Calculated properties

crystal & space group & theory & remark & result \\
\hline
Ga$_2$IClBr$_4$ & P1 & rVV10 & - & directionally averaged hole effective mass (harmonic mean) 1.068 mₑ; shear modulus (VRH average) 8.50 GPa; Hill Young's modulus E$_H$ 22.11 GPa; Poisson's ratio (Hill) 0.301 \\
silver metaborate (AgBO$_2$) & C2/m & N12 & - & directionally averaged hole effective mass (harmonic mean) 1.988 mₑ \\
Sn$_2$HfS$_5$Se & P3m1 & r2SCAN+D3(BJ) & - & directionally averaged hole effective mass (harmonic mean) 0.333 mₑ; shear modulus (VRH average) 23.67 GPa; Hill Young's modulus E$_H$ 58.20 GPa; C$_{11}$ 136.2 GPa; C$_{12}$ 32.81 GPa \\
silver zinc iodide (Ag$_2$ZnI$_4$) & I-4 & r²SCAN & - & directionally averaged hole effective mass (harmonic mean) 0.598 mₑ \\
ScGa5N6 & P-4m2 & GGA-PBEsol & - & directionally averaged hole effective mass (harmonic mean) 0.668 mₑ; shear modulus (VRH average) 77.74 GPa; Hill Young's modulus E$_H$ 203.8 GPa; C$_{11}$ 335.0 GPa; C$_{12}$ 60.00 GPa \\
yttrium aluminum indium fluoride YAlIn$_2$F$_8$ & P-1 & LDA & doubtful & directionally averaged hole effective mass (harmonic mean) 0.987 mₑ \\
CaSrI$_2$Br$_2$ & P-1 & GGA-PBEsol & - & directionally averaged hole effective mass (harmonic mean) 1.207 mₑ; shear modulus (VRH average) 9.54 GPa; Hill Young's modulus E$_H$ 25.33 GPa; Poisson's ratio (Hill) 0.327; longitudinal sound velocity v$_l$ (polycrystalline) 2.930 km/s \\
AlGa$_5$P$_2$As$_4$ & R3 & GGA-PBEsol & - & directionally averaged hole effective mass (harmonic mean) 0.180 mₑ; shear modulus (VRH average) 44.56 GPa; Hill Young's modulus E$_H$ 111.5 GPa; C$_{11}$ 139.7 GPa; C$_{12}$ 48.47 GPa \\
SrBaKRbBr$_6$ & R3 & MS-PBEl & doubtful & directionally averaged hole effective mass (harmonic mean) 8.031 mₑ \\
BeCaPH & P3m1 & r²SCAN & - & directionally averaged hole effective mass (harmonic mean) 0.446 mₑ \\
scandium indium yttrium nitride Sc$_2$InY$_2$N$_5$ & I4mm & r²SCAN & - & directionally averaged hole effective mass (harmonic mean) 0.410 mₑ \\
ScInAl2O6 & P-3m1 & GGA-PBEsol & - & directionally averaged hole effective mass (harmonic mean) 1.586 mₑ; shear modulus (VRH average) 97.14 GPa; Hill Young's modulus E$_H$ 251.2 GPa; C$_{11}$ 312.9 GPa; C$_{12}$ 152.2 GPa \\
Rb2InScS4 & P2/m & mBEEF & doubtful & directionally averaged hole effective mass (harmonic mean) 0.908 mₑ \\
InCuSO & C2/m & r2SCAN+D3(BJ) & doubtful & directionally averaged hole effective mass (harmonic mean) 0.957 mₑ \\
AlAu$_2$BSe$_4$ & I-4 & AK13 & doubtful & directionally averaged hole effective mass (harmonic mean) 0.588 mₑ \\
SnGa$_2$Si$_3$O$_{11}$ & P1 & r2SCAN+D3(BJ) & doubtful & directionally averaged hole effective mass (harmonic mean) 6.067 mₑ \\